DFT results

r2SCAN+rVV10 predicts that a Sn2SeS(01-15) slab (space group No. 160) has a surface energy of 0.3 J/m2.
r2SCAN gives a CsCu3O2(0001) slab (space group No. 164) an ionization energy of 2.1 eV.